bare cubic TaN(100), distorted, reaction Hf(NMe2)3* → Hf(NMe2)2* + NMe2* (further dissociation; following Hf(NMe2)4 → Hf(NMe2)3* + NMe2*; the grafted Hf is bonded to one N of the surface), 1.54 nm² simulation cell | r2SCAN+rVV10 (remark: not checked against measurements; its electronic state is in doubt; the ideal slab's distortion is peculiar to this cell) | ΔE_rxn 1.06 eV | reaction energy to the product, at the best site found 0.76 eV
amorphous Ga-Zn-O with Ga:Zn = 2:1, O atom (of those within 4 Å) whose 1s level changes most at an O vacancy (charge +2) | r2SCAN with a full core hole (remark: such values missed their lab check; a learned potential made the glass; some sites include a lasting rearrangement of the glass) | site-to-site scatter of the normalized first moment of the O K-edge absorption spectrum (1σ, 34 sites) 0.21 eV | centroid of the O K-edge X-ray absorption spectrum from 528 to 548 eV, broadened by 1 eV, aligned to the experimental peak of ZnO and averaged over the 14 O sites coordinated by 2 Ga and 1 Zn 538.67 eV | centroid of the O K-edge X-ray absorption spectrum from 528 to 548 eV, broadened by 1 eV, aligned to the experimental peak of ZnO and averaged over the 3 O sites coordinated by 2 Ga and 2 Zn 538.67 eV | center of gravity of the O K-edge absorption from 528 to 548 eV (mean of the 9 sites coordinated to 3 Ga, 1 eV broadening, energy scale calibrated to the measured ZnO peak) 538.78 eV | centroid of the O K-edge X-ray absorption spectrum from 528 to 548 eV, broadened by 1 eV, aligned to the experimental peak of ZnO and averaged over the 3 O sites coordinated by 3 Ga and 1 Zn 538.83 eV | centroid of the O K-edge X-ray absorption spectrum from 528 to 548 eV, broadened by 1 eV, aligned to the experimental peak of ZnO and averaged over the 3 O sites coordinated by 1 Ga and 3 Zn 538.45 eV
elemental ruthenium [P63/mmc], interstitial argon atom, at 1 bar Ar, assuming no compound formation | DFT-r2SCAN (remark: not checked against measurements; the small cell strains the interstitial, raising its energy) | log₁₀ ceq (dissolved Ar atoms per host atom, T = 100 °C) -198.0 | log₁₀ ceq (dissolved Ar atoms per host atom, T = 400 °C) -113.0 | log₁₀ ceq (dissolved Ar atoms per host atom, T = 800 °C) -73.5
amorphous In-Ga-Zn oxide (In:Ga:Zn = 2:3:1), O atom (bonded to 2 Ga and 1 Zn; 2.88 Å from the defect) at an O vacancy (charge +2; the missing O was bonded to 1 In and 2 Ga; nearest metals In at 1.9 Å, Ga at 2.5 Å, Ga at 2.6 Å, Ga at 3.0 Å and Ga at 3.3 Å) | LAK on r2SCAN geometries (remark: such values missed their lab check; a learned potential made the glass) | ¹⁷O C_Q 4.71 MHz
amorphous Ga2O3, O atom (bonded to 3 Ga; 3.39 Å from the defect) at an O vacancy (charge 0; the missing O was bonded to 4 Ga; nearest metals Ga at 2.0 Å, Ga at 2.1 Å, Ga at 2.3 Å, Ga at 2.3 Å and Ga at 3.1 Å) | LAK on r2SCAN geometries (remark: such values missed their lab check; a learned potential made the glass) | ¹⁷O C_Q 2.67 MHz
otherwise H-terminated Ge(001)-(2×1), reaction Br* + H* → HBr(g) (recombinative desorption) at neighbouring atoms of two dimers in one row (Ge-Br and Sn-H), 2.56 nm² simulation cell | transition-state theory on HSE06-D3(BJ)//r2SCAN+rVV10 with a ωB97M-V cluster correction (remark: r2SCAN+rVV10 missed its lab check on barriers; the products lie above the transition state; the saddle may be that of another motion) | log₁₀ of the first-order rate constant for barrier crossing at 300 °C, in s⁻¹ -2.1 | log₁₀ of the first-order rate constant for barrier crossing at 400 °C, in s⁻¹ 0.3 | log₁₀ of the first-order rate constant for barrier crossing at 500 °C, in s⁻¹ 2.1
V_O in amorphous In-W-O (In:W = 14:1 at. ratio), averaged over sites, Fermi level at EC, chemical potential from ½O2 | DFT-r2SCAN (remark: a learned potential made the glass; not checked against measurements; single trapped electrons weren't searched, and may be lower in hybrids) | defect formation energy, q = +2 2.00 eV
gaseous PbCl2, name: lead dichloride | binary-encounter-Bethe (BEB) theory on G0W0 levels//ωB97X-D3(BJ) (remark: not checked against measurements; too low, as an outer core shell is left out) | energy of the electron-impact ionisation cross-section maximum 60 eV
columbium carbide [Fm-3m], calcium diffusion via vacancies, substituting for Nb, as a complex with a vacant Nb site | optB86b-vdW on r2SCAN geometries (remark: not checked against measurements; activation energies built on it missed their lab check) | Em (3D) 5.11 eV | maximum saddle-point energy of the dopant-moving jumps, with the lowest dopant–vacancy pair as zero 3.81 eV
amorphous In-Ga-O with In:Ga = 2:1, O atom (bonded to 1 In and 2 Ga; 2.67 Å from the defect) at interstitial H (charge -1; as a hydroxyl; nearest metals In at 2.4 Å, In at 2.5 Å, In at 2.5 Å, In at 2.6 Å and Ga at 3.0 Å) | LAK on r2SCAN geometries (remark: such values missed their lab check; a learned potential made the glass; metals trap two of the electrons, and in HSE06 such forms are almost never as stable as charge +1; includes a lasting rearrangement of the glass) | ¹⁷O C_Q 5.42 MHz
isolated Os adatom on fully H-terminated diamond(111), one H per top C atom | HSE06//r2SCAN+rVV10 (remark: the same calculation in r2SCAN+rVV10 missed its lab check on barriers; the adatom is metastable, as it's lower once it enters or rearranges the surface; it may sink or react before it hops; it has partly or wholly broken a bond of the surface; assumes that the spin changes freely along the path) | hopping diffusion barrier E_hop along the lowest-barrier direction 0.629 eV
NH2/NH-terminated β-Si3N4(0001) (6.0 NH2 nm⁻², 6.0 NH nm⁻²), reaction N-SiH2(NHtBu)* + NH2 → N-SiH(NH2)(NHtBu)* + H (ligand's substitution by a radical; following N-H* + SiH2(NHtBu)2 → N-SiH2(NHtBu)* + tBuNH2; the grafted Si is bonded to one NH of the surface), 1.50 nm² simulation cell | r2SCAN+rVV10 (remark: not checked against measurements) | energy change on going from the separated reactants to the separated products -0.71 eV
reaction TiCpCl3(g) + 7/2 SiH3N(CH3)2(g) → TiSi2(s) + CpH(g) + 7/2 CH3NCH2(g) + 3/2 SiCl2(g) + 13/2 H2(g) | r2SCAN+rVV10//rev-vdW-DF2 (remark: this method missed its lab check, putting depositions too far uphill) | electronic energy of reaction 9.01 eV | Gibbs reaction energy at 200 °C, all gases at 1 bar each 3.25 eV | Gibbs reaction energy at 300 °C, all gases at 1 bar each 2.23 eV | Gibbs reaction energy at 400 °C, all gases at 1 bar each 1.20 eV
amorphous In-Ga-Zn oxide (In:Ga:Zn = 1:4:1), O atom (neighbours Ga at 1.86 Å (which has 4 O), Ga at 1.90 Å (4 O), Ga at 2.03 Å (5 O); 2.52 Å from the defect) at an O vacancy (charge +2; the missing O was bonded to 1 In and 2 Ga; nearest metals Ga at 2.6 Å, In at 2.6 Å, Ga at 2.8 Å, Ga at 3.0 Å and Ga at 3.2 Å) | r2SCAN with a full core hole (remark: such values missed their lab check; a learned potential made the glass) | O K-edge XANES onset shift (same atom, with defect minus without) 0.40 eV | O K-edge absorption centroid shift relative to the same atom without the defect -0.28 eV
interstitial oxygen near the SiO2-on-Si0.75Ge0.25(001) interface, Si0.75Ge0.25 strained to Si, 1.7 Å into the Si0.75Ge0.25 from interface 1, bonded to 3 Si at charge +2, bonded to 2 Si at charge 0, Fermi level at the VBM of Si0.75Ge0.25, against O2 molecules | DFT-r2SCAN (remark: one site in one model; its rebonding leaves an atom further out short of a bond; not checked against measurements) | formation energy (q = +1) -2.95 eV
vacuum-separated ZrO2 (101) slab containing 8 cation planes and constructed from the non-centrosymmetric orthorhombic structure (space group Pca2_1), polar axis ∥ c, 1×2 cell (74 Å²), OH⁻ adsorption on the (+) face and H⁺ adsorption on the (−) face, 3 each per cell | LDA on r2SCAN+rVV10 geometries (remark: not checked against measurements; includes the effect of the field from its faces' net charge; the bare film is only metastable) | total-energy change per pair of compensating surface charges, relative to the bare film, with H2O consumed (negative if favored) -2.771 eV
N_O substitutional defect near the Al2O3/GaN(0001) interface, 1.8 Å into the amorphous Al2O3 from interface 2, the N face, (000-1), of GaN against Al2O3, at a site bonded to 3 Al, Fermi level at the VBM of GaN, against N2 molecules and O2 molecules | DFT-r2SCAN (remark: one site in one model; includes a wider rearrangement of the stack; not checked against measurements) | formation energy (q = +2) 5.40 eV
the reaction H2* + I* → HI* + H* on Al/Cu-terminated η2-CuAl(001) (axes b < c < a) | rev-vdW-DF2 | H–H separation in the transition state of the bond undergoing scission 2.99 Å | H···I distance in the TS geometry (bond making) 1.64 Å | transition-state imaginary-mode wavenumber with immobile slab atoms, sign dropped 130 cm^-1 | Q_ads^TS (Bader, net) -0.73 e | change in forward activation energy on including zero-point energy 0.01 eV
gas-phase reaction Hf(NHMe)(OMe)3 → Hf(OMe)3 + NHMe | a collision-limit estimate on PBE0-D3(BJ) (remark: not checked against measurements) | upper bound on log10(k∞/s⁻¹) at 200 °C -22.6 | upper bound on log10(k∞/s⁻¹) at 300 °C -15.2 | upper bound on log10(k∞/s⁻¹) at 400 °C -10.0
amorphous SiO2 capacitor with Ru(0001) electrodes and 1.1 excess O atoms per nm², O atom (bonded to 1 Si at 1.58 Å and 1 La at 2.25 Å with an angle of 110°; bonded to the added La; 3.5 Å into the amorphous SiO2 from the electrode's outer plane) at La on Si's site (2.8 Å into the amorphous SiO2 from the electrode's outer plane) in a stack | PBEsol ΔSCF on r2SCAN geometries (remark: atoms' shifts narrowly missed their lab check; one small model of the interface) | defect-induced shift in the O 1s binding energy of the same atom -1.92 eV | initial-state contribution to the O 1s core-level shift relative to the same atom without the defect -1.40 eV | O 1s chemical shift due to final-state effects, relative to the same atom in the defect-free system -0.52 eV
amorphous InGaZnO_x (In/Ga/Zn molar ratio 1/1/2), O atom (neighbours Ga at 1.83 Å (which has 4 O), Zn at 1.89 Å (3 O), In at 2.11 Å (5 O); 3.67 Å from the defect) at an O vacancy (charge +2; the missing O was bonded to 1 In and 2 Zn; nearest metals Zn at 2.0 Å, Zn at 2.4 Å, In at 2.7 Å, Ga at 3.1 Å and Ga at 3.5 Å), broadened by 1 eV, energy scale aligned to the experimental peak of ZnO | r2SCAN with a full core hole (remark: such values missed their lab check; a learned potential made the glass) | oxygen K-edge absorption peak energy (5th of 5 peaks) 542.6 eV
zinc-blende Ge0.5Si0.5, rhodium substituting for germanium, ordered approximant, 1×10²⁶ neutral defects/m³, unpaired electrons per defect: 1 | r2SCAN + T-matrix and Boltzmann transport (remark: this method missed its lab check; leaves out scattering by the defect's spin or reorientation; rough, as its electronic state depends on the k-points; the real, disordered material conducts heat much less well) | lattice thermal conductivity κL at 200 K 39.7 W/m·K | lattice thermal conductivity κL at 400 K 27.0 W/m·K | lattice thermal conductivity κL at 600 K 21.5 W/m·K
the reactant complex of the gas-phase abstraction Rh(MeCp)(chd) + Br → Rh(cyclo[C(CH2)CHCHCHCH])(chd) + HBr, doublet; chd: 1,3-cyclohexadiene | PBE0-D3(BJ)//ωB97X-D3(BJ) (remark: not checked against measurements) | relative enthalpy ΔH at 298 K (isolated reactants taken as zero) -105.2 kJ/mol
SiH3F on the Si-terminated ZrSi2(021) surface (axes c < a < b) | rev-vdW-DF2 (remark: this method missed its lab check on binding energies) | harmonic ΔG_ads at 200 °C, 10 Pa 0.65 eV | harmonic ΔG_ads at 300 °C, 10 Pa 0.87 eV | harmonic ΔG_ads at 400 °C, 10 Pa 1.10 eV
α-quartz SiO2(10-10) with 7.6 vicinal silanols per nm², after replacing 7.6 OH per nm² by Cl, in-plane supercell area: 1.31 nm2 | HSE06//r2SCAN+rVV10 | shift of the vacuum level from the unmodified surface, relative to the potential deep in the slab 0.27 eV
Sn_6/h-BN monolayer, non-reacted adsorption configuration | r2SCAN+rVV10 (remark: this method missed its lab check) | E(heaped or upright) − E(flat-lying) -1.40 eV
pristine Si(001)(2×1), band of the C-H stretch of CH bonded to three Si (one mode per cell) at the reacting site after the step PH3(g) → PH2* + H* (at the two atoms of one dimer (bare Si and bare C)), slab model with a cell area of 2.4 nm² | rev-vdW-DF2 (remark: not checked against measurements; the product may have lower forms) | surface-normal component of the infrared intensity per cell 0.0 km/mol
gas-phase SiHCl3 activation by Rh(acac) leading to the oxidative addition product RhH(SiCl3)(acac), acac: acetylacetonate | ωB97M-V//ωB97X-D3(BJ) (remark: this method missed its lab check on transition metals' reaction enthalpies; a ground state's spin is unsure; the bond is only partly broken in the product) | enthalpy of reaction at 298 K -191.6 kJ/mol | ΔG_rxn (100 °C, 1 bar) -120.2 kJ/mol | ΔG_rxn (200 °C, 1 bar) -100.2 kJ/mol | ΔG_rxn (300 °C, 1 bar) -80.3 kJ/mol | ΔG_rxn (400 °C, 1 bar) -60.5 kJ/mol
vacuum-separated Hf0.5Zr0.5O2 (100) slab containing 8 cation planes and constructed from the tetragonal structure (space group P42/nmc), indexed with a = 3.6 Å, b = 3.6 Å, c = 5.2 Å, alternating Hf/Zr layers, coverage of 1 HCl per 37 Å² surface cell on each side | r2SCAN+rVV10 (remark: not checked against measurements; sensitive to the arrangement of H; the k-mesh can miss a band edge) | electron affinity from the bulk CBM, averaged over both surfaces 3.35 eV
amorphous SrTiO3, reaction Ti-O + HF → Ti-F + H-O of one molecule with one Ti-O bond, at one 1.79 Å bond picked for a low transition state, with the attacked Ti bonded to 5 O, and the leaving O to 2 Ti and 1 Sr at angles of 106° and 157° to the bond, before the molecule comes | r2SCAN+rVV10 (remark: a learned potential made the glass) | Bader effective charge of the Ti being attacked 2.21 e | Bader charge q(O) of the leaving atom -1.16 e
zinc-blende indium monophosphide, vacancy on the phosphorus sublattice neighboring nitrogen substituting for phosphorus, in the q = -1 charge state | DFT-r2SCAN (remark: such values missed their lab check, which had only other elements; one k-point can split like atoms by about 0.3 eV) | initial-state P 2p core-level binding energy shift relative to the pristine crystal for an atom 3.3 Å from the defect center (higher value of 2 inequivalent site types at that distance) -0.07 eV | initial-state shift in P 2p core-electron binding energy (ΔCEBE) from its perfect-crystal value, for a single atom 3.5 Å from the defect center -0.34 eV | initial-state shift in P 2p core-electron binding energy (ΔCEBE) from its perfect-crystal value, for a single atom 3.6 Å from the defect center -0.38 eV | initial-state EB(defective) − EB(pristine) for In 3d, averaged over 2 atoms 4.1 Å from the defect center -0.02 eV | initial-state shift in In 3d core-electron binding energy (ΔCEBE) from its perfect-crystal value, for a single atom 4.5 Å from the defect center -0.35 eV | initial-state shift in P 2p core-electron binding energy (ΔCEBE) from its perfect-crystal value, for a single atom 4.6 Å from the defect center -0.22 eV
the gas-phase ion-pair formation e⁻ + MnCp(C2Me2)(CO) → Mn(C2Me2)(CO)⁺ + Cp⁻ + e⁻, C2Me2: 2-butyne | PBE0-D3(BJ)//ωB97X-D3(BJ) (remark: not checked against measurements; a ground state's spin is unsure) | thermochemical threshold at 0 K 7.18 eV